| compound | space group | case | functional | remark | result |
|---|---|---|---|---|---|
| Hg<sub>3</sub>ZnS<sub>2</sub>Te<sub>2</sub> | P3m1 | ε<sub>biax</sub> = +2.4% in the (0001) plane, all other strains zero | r2SCAN | - | energy relative to the unstrained cell 10.44 meV/atom; mean in-plane stress, positive in tension 2.321 GPa |
| Na<sub>2</sub>BeGeAs<sub>2</sub> | P3m1 | - | LDA | - | bulk modulus 45 GPa |
| MnZrO3 | R3c | +1.5% biaxial strain in the (0001) plane, other dimensions held | PBEsol | - | largest spin moment on one atom 4.327 μB; energy relative to the unstrained cell 6.198 meV/atom; mean in-plane stress, positive in tension 5.885 GPa |
| Fe<sub>7</sub>InAl<sub>4</sub> | P-3m1 | - | MACE-MPA-0 (machine-learned potential) | - | lowest optical phonon at the zone centre (negative if imaginary) 80.27 cm⁻¹ |
| Os4Al | I4/m | - | AM05 | - | density of states within about 0.2 eV of the Fermi level 0.917 states/eV per atom |
| CaIn<sub>2</sub>SnO<sub>6</sub> | R-3 | - | PBEsol | - | lowest optical phonon at the zone centre (negative if imaginary) 118.9 cm⁻¹; mean electronic relative permittivity 3.875; long-wavelength refractive index (mean over directions) 1.968; birefringence (extraordinary less ordinary index) -0.250 |
| Ag<sub>2</sub>InSbSe<sub>4</sub> | I-4m2 | (001)-plane biaxial strain: +1% | vdW-DF2 | - | density of states within about 0.2 eV of the Fermi level 0.277 states/eV per atom |
| K<sub>2</sub>TaI<sub>6</sub> | Fm-3m | - | r2SCAN | - | density 4.558 g/cm³; mean distance to the nearest neighbour 3.064 Å; lattice constant a 11.41 Å; mean distance from the I site to its first shell of neighbours 2.786 Å |
| Sr<sub>5</sub>N<sub>2</sub>Se<sub>2</sub> | C2/m | (001)-plane biaxial strain: -1.5% | r2SCAN | - | mean electron effective mass 0.29 electron masses |
| ZnTiGa2 | P4/mmm | on the lattice of MgTiGa2 | optB88-vdW | - | density of states within about 0.2 eV of the Fermi level 0.352 states/eV per atom; mean Fermi velocity 5.937 10⁵ m/s |
| VReFe<sub>4</sub> | F-43m | - | r2SCAN | - | lattice constant a 6.688 Å; density 10.22 g/cm³; mean distance to the nearest neighbour 2.498 Å |
| Hf<sub>8</sub>NiAg<sub>3</sub> | P4/mmm | - | PBEsol | - | volume 19.2 Å³ per atom |
| C<sub>18</sub>H<sub>10</sub>Se<sub>4</sub> | P-1 | - | r2SCAN+D3(BJ) | - | mean electron effective mass 0.64 electron masses |
| MoPd<sub>7</sub> | I4/mmm | (100)-plane biaxial strain: -2.25% | PBEsol | - | density of states within about 0.2 eV of the Fermi level 0.909 states/eV per atom; energy relative to the unstrained cell 13.37 meV/atom; mean in-plane stress, positive in tension -6.765 GPa |
| C10H10Cl2ZnN6O2 | P-1 | on the lattice of C10H10Cl2HgN6O2 | M11 | - | calculated band gap 8.75 eV |
| InGa<sub>4</sub>Sb<sub>5</sub> | Imm2 | - | PET-OMat-S (machine-learned potential) | - | bulk modulus 41 GPa |
| NaAlTe<sub>2</sub> | I-42d | - | r2SCAN | - | lowest optical phonon at the zone centre (negative if imaginary) 40.10 cm⁻¹ |
| ScTi<sub>2</sub>FeO<sub>6</sub> | R3 | - | SevenNet-l3i5 (machine-learned potential) | - | elastic constant C44 23.59 GPa; Poisson's ratio (Hill average) 0.400; longitudinal speed of sound in a polycrystal 7.040 km/s; transverse speed of sound in a polycrystal 2.873 km/s; elastic Debye temperature 434.8 K |
| MgHg3S2Se2 | R3m | - | PBEsol | - | volume 26.5 Å³ per atom |
| Pb5S2SeTe2 | I4mm | - | PBEsol | without LO-TO splitting | highest zone-center phonon frequency 214 cm⁻¹ |
| TiW | P4<sub>2</sub>/mmc | - | r2SCAN-L | - | density of states within about 0.4 eV of the Fermi level 1.328 states/eV per atom |
| CuMoO4 | P4/nbm | - | PBEsol+DMFT | - | largest lasting moment of a d shell in the paramagnet 0.952 μB; largest instantaneous moment of a d shell 0.988 μB |
| CaSiP2O8 | C2/c | -2.4% uniaxial strain along [001] | PET-OMat-S (machine-learned potential) | - | volume 11.3 Å³ per atom |
| PbTiP2O8 | C2/m | on the lattice of CaTiP2O8 | r2SCAN | - | calculated smallest direct gap 2.835 eV |